Simulation summary

When the (101) surface of NaFeP (P4/nmm) (9.8 Å film) is calculated with r2SCAN meta-GGA, the average distance from each atom to its closest neighbor is 2.416 angstrom, the distance between the top and bottom atomic planes of the slab is 9.282 angstrom and the minimum distance between any two atoms is 2.155 angstrom.
We ran r2SCAN meta-GGA on a (100)-oriented surface of Co-Pd compound CoPd₂ (C2/m, No. 12) (9.7 Å slab) and found that its average distance from each atom to its closest neighbor is 2.522 angstrom, its distance between the top and bottom atomic planes of the slab is 9.062 angstrom and its minimum distance between any two atoms is 2.472 angstrom.
When a (101̄0)-oriented surface of tantalum hemicarbide (P3̄1m, No. 162) (7.8 Å slab) is calculated with r2SCAN meta-GGA, the average distance from each atom to its closest neighbor is 2.113 angstrom, the distance between the top and bottom atomic planes of the slab is 6.115 angstrom and the minimum distance between any two atoms is 2.051 angstrom.
When a (010)-oriented surface of Y-Pt-Ga compound Y₂PtGa₂ (C2/m, No. 12) (8.5 Å slab) is calculated with r2SCAN meta-GGA, the average distance from each atom to its closest neighbor is 2.685 angstrom.